Simulation summary

[HfCl₃(OH)₂(H₂O)]⁻(aq) (octahedral, singlet) was studied in ωB97M-V/SMD//B3LYP-D4 with no outer waters, where its WBI_min(Hf–Cl) equals 0.61, its largest Wiberg index of any bond between hafnium and chlorine equals 0.67, its lowest Wiberg index between hafnium and a hydroxo ligand equals 0.85, its max. WBI(Hf–OH) equals 0.94 and its Hf–OH2 Wiberg bond index equals 0.30.